{"compound": "orthorhombic DyNi₄Th", "space_group": "No. 47", "system": "(102) face", "method": "DFT (r2SCAN)", "surface energy γ [J m-2]": 1.34}